DFT results

formula & space group & theory & formation energy [eV/atom] \\
\hline
EuRuCdH6 & F-43m, No. 216 & r²SCAN & -0.4 \\